Within r²SCAN with HSE06 band edges, a Nb-for-Mo substitution in monoclinic Bi2Mo3O12 (No. 14) (site 4e at 0.42 0.65 0.11, in the growth that favours it most) is found to have a formation energy with the Fermi level at midgap of 0.74 eV. Within r²SCAN, a neutral Pb vacancy in Hf5CuPb3 (P63/mcm) (Pb-rich) is found to have an unrelaxed formation energy E_f of 3.40 eV. orthorhombic CsCeAuTe3 (No. 63) was studied in r²SCAN+rVV10, where its EFG Vzz (Au) equals -5.21 ×10²¹ V/m² and its quadrupole asymmetry parameter for gold equals 0.14. Recoil-free γ-ray resonance absorption by gold-197 in tetragonal Pt12AuSb3 (No. 123) was studied in r²SCAN, where its quadrupolar splitting for Au equals 0.67 mm/s, its EFG Vzz (Au) equals 6.33 ×10²¹ V/m² and its quadrupole asymmetry parameter for gold equals 0.00. Within r²SCAN+rVV10, P-3m1 TiS2(0001) on R3m Ga3PO7(11-20) is found to have a W_sep of 0.38 J/m^2, a minimum interfacial distance of 2.52 Å and an interfacial dipole of -0.94 eV. TiCo2Pt (P4/mmm) was studied in r²SCAN, where its elastic modulus c11 equals 330 GPa, its elastic modulus c12 equals 170 GPa, its elastic modulus c13 equals 141 GPa, its elastic modulus c33 equals 254 GPa, its elastic modulus c44 equals 155 GPa and its elastic modulus c66 equals 108 GPa. RbNdTe2 (R-3m) was studied in r²SCAN + SOC, where its thermoelectric power of the undoped crystal at 600 K with density-of-states scattering equals 645 μV/K. Within r²SCAN, tetragonal TiRhPtIn (No. 119) is found to have an EFG Vzz (Pt) of -1.75 ×10²¹ V/m² and a quadrupole asymmetry parameter for platinum of 0.00. the copper(111)/α-cristobalite-structured silica(111) interface was studied in r²SCAN+rVV10 with HSE06 band edges, where its electron barrier height equals 2.78 eV. As measured, Cu on SiO2 (amorphous) has a Schottky barrier for electrons of 3.8 eV (typical value). Within r²SCAN with HSE06 band edges, a F-for-O substitution in monoclinic La2Zr2O7 (No. 12) (site 2c at 0 0 0.5) (remark: further charges may be stable) is found to have a trap level Et − Ev (0/-) of 5.12 eV and a trap depth Ec − Et (0/-) of 0.52 eV. Within r²SCAN, monoclinic Ca8IrAu2 (No. 8) is found to have an absolute value of the nuclear quadrupole coupling constant of gold of 239 MHz and a highest Au NQR frequency of 131 MHz. Within r²SCAN+U, Sr4Cr3O10 (Cmce) is found to have a magnetization M of 0.00 Bohr magnetons per atom. Within r²SCAN + SOC, monoclinic TaNi2Se6 (No. 12) is found to have a magnetic anisotropy constant K of 0.23 MJ/m³ and a magnetic anisotropy energy (MAE) of 0.13 meV per magnetic atom. tetragonal TlCeCu2F8 (No. 97) was studied in r²SCAN+U shifted to the HSE06 gap, where its ideal PCE at 0.5 μm absorber thickness (direct transitions only) equals 10.3 %. Within r²SCAN+U, triclinic MgTaV2O6 (No. 1) is found to have an rms displacement u_rms of Mg along [100] at T = 298 K of 0.070 Å, a square root of the b-axis mean-square displacement of Mg at 298 K of 0.070 Å, a root mean square atomic displacement (Mg, ∥ c, 298 K) of 0.073 Å, an rms displacement u_rms of Ta along [100] at T = 298 K of 0.059 Å, a square root of the b-axis mean-square displacement of Ta at 298 K of 0.060 Å and a root mean square atomic displacement (Ta, ∥ c, 298 K) of 0.056 Å. B2 NdHg(100)/tetragonal niobium arsenide (001) was studied in r²SCAN+rVV10 (remark: the work of separation and contact potential missed their lab checks), where its W_sep equals 2.54 J/m^2 and its work function difference (film minus the substrate) equals -1.28 eV.